{"compound": "ruthenium aluminide", "space_group": "Pm-3m", "system": "interstitial helium diffusion", "method": "PBEsol + harmonic transition-state theory on rescaled r2SCAN geometries and vibrations", "remark": "not checked against measurements; the barrier differs much at the rougher settings that chose the path; most of the impurity would be trapped at vacancies, so a measured diffusivity would be lower", "log₁₀ D (D in m²/s) at 100 °C": -11.4, "log₁₀ D (D in m²/s) at 400 °C": -9.1, "log₁₀ D (D in m²/s) at 800 °C": -8.1, "effective activation energy of diffusivity, −kB d(ln D)/d(1/T), at 400 °C [eV]": 0.38, "base-10 logarithm of the Arrhenius prefactor for diffusion in m²/s at 400 °C": -6.3}
{"compound": "non-crystalline In-Zn oxide of metal composition In:Zn = 1:5", "system": "O atom (bonded to 4 Zn; 1.91 Å from the defect) at an O vacancy (charge +2; the missing O was bonded to 4 Zn; nearest metals Zn at 1.7 Å, Zn at 2.1 Å, Zn at 2.9 Å, Zn at 2.9 Å and Zn at 3.0 Å)", "method": "r2SCAN", "remark": "such values missed their lab check; a learned potential made the glass", "¹⁷O C_Q [MHz]": 2.11, "ηQ": 0.77}
{"compound": "neutral Mg atom interacting with a neutral Se atom in vacuum", "system": "lowest state identified, spin-unrestricted SCF", "method": "scalar-relativistic r2SCAN", "⟨S**2⟩ at r = 1.1 Å": 0.00, "⟨S**2⟩ at r = 1.2 Å": 0.00, "⟨S**2⟩ at r = 1.3 Å": 0.00, "⟨S**2⟩ at r = 1.4 Å": 0.00, "⟨S**2⟩ at r = 1.5 Å": 0.00, "⟨S**2⟩ at r = 1.6 Å": 0.00}
{"compound": "a-InGaZnO4 cooled at a rate of 3 × 10¹² K/s", "system": "In atom (bonded to 5 O; 3.80 Å from the defect) at an O vacancy holding one H (charge -1; as H on metal; the missing O was bonded to 1 In, 1 Ga and 2 Zn; nearest metals Ga at 1.7 Å, Zn at 1.9 Å, In at 2.4 Å, Zn at 2.5 Å and Ga at 3.5 Å)", "method": "r2SCAN", "remark": "not checked against measurements; a learned potential made the glass; it may ionize in a larger cell; metals trap two of the electrons, and in HSE06 such forms are almost never as stable as charge +1; without the cell's charged background, about 0.2 eV higher per unit of positive charge; with the core hole its sign may differ", "initial-state In 1s core-level binding energy shift relative to the In average in the defect-free film [eV]": 0.27, "In 1s binding energy shift without final-state effects, relative to the same atom in the absence of the defect [eV]": -0.29}
{"compound": "a-SiO2 slab with 4.1 surface OH per nm²", "system": "reaction O-H* + HfCp(NMe2)3 → O-Hf(C5H5)(NMe2)2* + HNMe2 (HfCp(NMe2)3 = (cyclopentadienyl)tris(dimethylamido)hafnium) at a full inhibitor layer of benzotriazole (bound by benzotriazole + OH* → C6H4N3* + H2O; 2.1 per nm²), less one molecule per cell,, 1.45 nm² periodic slab, gas held at 10 Pa", "method": "transition-state theory on optB88-vdW//r2SCAN+rVV10", "remark": "not checked against measurements; from a constrained structure, not a true saddle; one patch of a glass that a learned potential made; the reference layer relaxed to a lower form; the slab has a lower form; with estimated vibrations", "Arrhenius activation energy referenced to the adsorbed state at 250 °C [eV]": 0.10, "lg(k/s⁻¹) for the reaction starting from the adsorbed state, 250 °C": 9.3, "log kb (base 10, backward reaction, s⁻¹) at 250 °C": 6.6, "log10 of the reaction probability per impingement at T = 250 °C": 0.0}
{"compound": "reaction Ta(N(CH3)2)4(NH3)* → Ta(N(CH3)2)4* + NH3* on N-terminated ε-TaN(10-11)", "method": "optB88-vdW//rev-vdW-DF2", "remark": "this method puts whole depositions too far uphill", "ΔEr (each adsorbed species calculated separately) [eV]": -1.75}
{"compound": "vapor-phase oxidative addition (OA) step Co(CH2CHCH2)(CO)2 + Si2H6 → Co(CH2CHCH2)(SiH3)2(CO)2", "method": "ωB97X-D3(BJ)", "first reactant's Hirshfeld charge on cobalt [e]": -0.01, "length of the reacting Si–Si bond in the second reactant [Å]": 2.33, "Mayer bond order for the Si-Si bond of the second reactant that undergoes reaction": 0.95, "Hirshfeld stockholder charge on the Si atom where the second reactant reacts [e]": 0.2}
{"compound": "Ga/Ta co-substituted Pca2₁ ZrO2 (Ga on 3.12% of cation sites, Ta on 3.12% of cation sites)", "system": "fully relaxed Zr30GaTaO64 supercell, one special quasi-random structure", "method": "r2SCAN+rVV10", "O effective coordination number": 3.4, "average bond length of O [Å]": 2.134}
{"compound": "reaction Ru(EtCp)2* → Ru(EtCp)* + (EtCp)* on Ru(0001) precovered with 1.3 (EtCp) per nm²", "system": "1.59 nm² of surface per periodic cell", "method": "harmonic transition-state theory on RPBE//rev-vdW-DF2", "remark": "DFT didn't follow the whole path; may be too fast, as any rise to the separated fragments isn't counted; the reactant is unbound in this method, so this means little", "decadic logarithm of the forward rate coefficient in s⁻¹ at 200 °C": -2.8, "decadic logarithm of the forward rate coefficient in s⁻¹ at 300 °C": 0.0, "decadic logarithm of the forward rate coefficient in s⁻¹ at 400 °C": 1.9}
{"compound": "amorphous In-Ga-Zn-O (In:Ga:Zn = 10:1:1)", "system": "O atom (bonded to 4 In; 2.65 Å from the defect) at an O vacancy holding two H (charge 0; as two H on metals; the missing O was bonded to 4 In; nearest metals In at 2.1 Å, In at 2.2 Å, In at 2.3 Å, In at 2.3 Å and In at 3.4 Å)", "method": "r2SCAN", "remark": "such values missed their lab check; a learned potential made the glass", "¹⁷O C_Q [MHz]": -1.55, "ηQ": 0.73}
{"compound": "otherwise clean Si(001)-2×1 with an in-plane strain of −3.0%", "system": "reaction SiH2Cl* → SiHCl* + H* (decomposition of an adsorbed fragment; the group's H moves to a surface Si atom that is two bonds from its site, and its Si atom bonds to a surface Si atom that is two bonds from its site) at the two atoms of one dimer (Si-SiH2Cl and Si-Cl), cell cross-section 2.22 nm² parallel to the surface", "method": "RPBE//r2SCAN+rVV10", "remark": "not checked against measurements; a state with two lone dangling bonds may have a lower, spin-polarized form", "energy change of the reaction [eV]": -0.44}
{"compound": "nitrogen substituting for oxygen in amorphous In2O3", "system": "O site with O–In bonds of 2.09, 2.14 and 2.17 Å before defect formation, εF at the CBM, μ = ½E(N2) and ½E(O2)", "method": "DD-PBE0", "remark": "a learned potential made the glass; not checked against measurements, and a related check on crystals missed; one site in one model", "charged-state formation energy (q = +1) [eV]": 4.38, "charged-state formation energy (q = -1) [eV]": 4.13}
{"compound": "gas-phase reaction V(vinyl)4 → V(vinyl)3 + vinyl", "method": "PBE0-D3(BJ)", "initial-state V-C bond length for the ligand that is lost [Å]": 1.998, "total Wiberg-Mayer bond order to the dissociating ligand": 0.86, "relaxed bond force constant k_relaxed for the bond that dissociates [N/m]": 217, "Bader charge of the leaving ligand in the reactant [e]": -0.44, "electronic dissociation energy with fragments kept at their geometries in the reactant [kJ mol⁻¹]": 287}
{"compound": "regular Si-O bond near the interface of SiO2 on the polar faces of Al0.25Ga0.75N", "system": "1.6 Å into the amorphous SiO2 from interface 1, the metal face, (0001), of Al0.25Ga0.75N against SiO2, total charge 0, reaction: Si-O + H2 → Si-H + H-O", "method": "RPBE", "remark": "one path at one site in one model; may include a change elsewhere in the stack; not checked against measurements", "forward reaction barrier [eV]": 1.24, "ETS − EFS [eV]": 1.58, "ΔE = E_final − E_initial [eV]": -0.34}
{"compound": "(Li, Ta)-codoped w-AlN with Li on 8.33% and Ta on 8.33% of cation sites", "system": "fully relaxed Al40Li4Ta4N48 supercell, one special quasi-random structure", "method": "PBEsol", "low-frequency dielectric constant for E ⊥ c, clamped cell": 9.57, "static dielectric constant along c at fixed strain": 14.70}
{"compound": "B monomer on Ir(111)", "method": "r2SCAN+rVV10", "nearest Ir neighbor distance in the transition-state geometry of the most favorable hop [Å]": 1.93, "saddle-point height over the outermost atom of the clean surface, lowest-energy hopping path [Å]": 1.31, "net Bader charge at the saddle point of the lowest-energy hopping path [e]": 0.62, "adatom local spin magnetic moment, magnitude, by Hirshfeld analysis at the saddle of the minimum-barrier hop [μB]": 0.00}
{"compound": "hydrolysis of the Nb–N bond by liquid water in the NbO(OH)2-NHNbO(OH)2 cluster model of an oxidized niobium nitride surface", "system": "pure-water hydrolysis, 3 explicit water molecules added", "method": "ωB97M-V/SMD//B3LYP-D4", "remark": "this method missed its lab check; includes the metal's uptake of water; the metal may hold too few waters; forms with a further bridge, which can be much lower, were left out", "Gibbs free energy of the reactant complex relative to the separated reactants at 25 °C [kJ mol⁻¹]": -54.7, "ΔG‡ (Nb–N cleavage, 25 °C, vs. separated reactants) [kJ mol⁻¹]": -30.7, "Gibbs free energy of the product complex relative to the separated reactants at 25 °C [kJ mol⁻¹]": -105.5}
{"compound": "perovskite BaTiO3 with 1 Ti for Ba and 1 Ba vacancy in 8 formula units", "system": "lowest arrangement found, stress-free", "method": "LDA", "remark": "not checked against measurements", "energy relative to 0.75 perovskite BaTiO3 + 0.375 rutile TiO2 [meV per formula unit]": 388.3}
{"compound": "gas-phase reaction Si(iPr)Cl3 → SiHCl3 + propene", "method": "ωB97M(2)//PBE0-D3(BJ)", "remark": "not checked against measurements", "ΔH_rxn at 298 K [kJ mol⁻¹]": 138.5}
{"compound": "neutral Si atom interacting with a neutral Ru atom in vacuum", "system": "lowest state identified, spin-unrestricted SCF", "method": "scalar-relativistic r2SCAN", "⟨S**2⟩ at r = 1.8 Å": 2.03, "⟨S**2⟩ at r = 2 Å": 2.08}
{"compound": "the reaction SiBr2Cl2* → SiBrCl2* + Br* on Si-terminated NbSi2(10-12)", "method": "harmonic transition-state theory on optB88-vdW//rev-vdW-DF2", "remark": "the same calculation in rev-vdW-DF2 missed its lab check on barriers", "decadic logarithm of the forward rate coefficient in s⁻¹ at 200 °C": 8.9, "decadic logarithm of the forward rate coefficient in s⁻¹ at 300 °C": 9.5, "decadic logarithm of the forward rate coefficient in s⁻¹ at 400 °C": 10.0, "log₁₀(k_−1/s⁻¹), reverse step, per site with θ = 1 for each reacting adsorbate, T = 300 °C": -2.3, "log10 of the fraction of gas-phase collisions with the surface that lead to reaction at 300 °C": -2.7}
{"compound": "wurtzite-type AlN with Sc substituting 16.7% of the cations in c-axis-oriented columns", "system": "relaxed lattice, Al40Sc8N48 simulation cell", "method": "r2SCAN+rVV10", "average AIM (Bader) charge of Al [e]": 2.50, "average AIM (Bader) charge of Sc [e]": 1.90, "average AIM (Bader) charge of N [e]": -2.40}
{"compound": "zinc-blende SiGe", "system": "V_Ge-V_Si associate, an ordered alloy, charge -2, spin 1, about Cs symmetry, nucleus: Ge with 3 Si at 2.41 to 2.44 Å, 3.41 Å from the atom with the most spin", "method": "PBEsol on HSE06 geometries", "remark": "not a gapped ground state in this method; the isotropic part lacks core polarization", "isotropic ⁷³Ge hyperfine constant [MHz]": -80.4, "b(⁷³Ge) (hyperfine tensor with A∥ = a + 2b) [MHz]": -3.40}
{"compound": "a free-standing (110) film of 6 cation layers cut from polar orthorhombic (Pca21) Hf0.5Zr0.5O2", "system": "polar axis c, Hf and Zr in alternate planes, bare", "method": "r2SCAN+rVV10", "remark": "not checked against measurements", "⟨dM–O⟩ for surface μ_2-O [Å]": 2.00, "average Bader charge of surface O_2c [e]": -1.25, "⟨dM–O⟩ for surface μ_3-O [Å]": 2.11, "average Bader charge of surface O_3c [e]": -1.31}
{"compound": "bare (111) facet of bixbyite-structured Sc2O3", "system": "reaction Sc(acac)2* + Hacac(g) → Sc(acac)3* + H* (on O) at a top Sc atom (originally bonded to 5 O), simulation cell with a 1.67 nm² cross-section parallel to the surface", "method": "RPBE//r2SCAN+rVV10", "remark": "not checked against measurements; a state may be metastable; the last uptake includes an O atom's return to its site", "ligand uptake energy (negative = exothermic) [eV]": 0.28}
{"compound": "gas-phase dissociative electron attachment e⁻ + BCpCl2 → BCl2⁻ + Cp", "method": "r2SCAN-D4//ωB97X-D3(BJ)", "remark": "not checked against measurements", "thermodynamic energy threshold E_thr at 0 K [eV]": 2.22}
{"compound": "neutral Fe atom interacting with a neutral Y atom in vacuum", "system": "lowest state identified, spin-unrestricted SCF", "method": "scalar-relativistic LDA", "remark": "unlike r2SCAN's", "net number of unpaired spins at a separation of 0.35 Å": 1}
{"compound": "dissociative electron ionisation of an isolated SOF2 molecule into SOF⁺, atomic fluorine and 2 outgoing electrons", "method": "ωB97M-V//ωB97X-D3(BJ)", "remark": "not checked against measurements", "thermodynamic energy threshold E_thr at 0 K [eV]": 13.76}
{"compound": "Si dangling bond (backed by two Si and one O) with P in place of the Si near the interface of Al2O3 on Si(001)", "system": "in the silicon, 0.6 Å away from interface 1 with Al2O3, top (001) face", "method": "HSE06", "remark": "one site in one model; the defect moves or rebonds away from this site", "net spin moment of the cell at charge -2 [μB]": 0.00, "d(P–Si), shortest bond of the P atom, q = -2 [Å]": 2.231, "IAO partial charge on P (charge state -2) [e]": -0.40}
{"compound": "Mo", "space_group": "Im-3m", "system": "He trapped at a vacancy, vacancies in equilibrium, under 1 bar of He, if no compound forms", "method": "RPBE on rescaled r2SCAN geometries", "remark": "not checked against measurements", "base-10 logarithm of the solid solubility of helium at 100 °C in atoms per matrix atom": -68.1, "base-10 logarithm of the solid solubility of helium at 400 °C in atoms per matrix atom": -40.4, "base-10 logarithm of the solid solubility of helium at 800 °C in atoms per matrix atom": -27.5}
{"compound": "gaseous IF5", "method": "PBE0-D3(BJ)", "d_min(I-F), central atom to ligand [Å]": 1.820, "d_max(I-F), center to ligand [Å]": 1.882, "intrinsic atomic orbital partial charge on the central iodine [e]": 2.84, "QTAIM charge on the central I [e]": 3.20}
{"compound": "(Ca, Si)-codoped w-GaN with Ca on 16.7% and Si on 16.7% of cation sites", "system": "fully relaxed Ga32Ca8Si8N48 supercell, one special quasi-random structure", "method": "r2SCAN+rVV10", "remark": "not checked against measurements", "longitudinal acoustic velocity along c (open circuit) [km s⁻¹]": 7.62}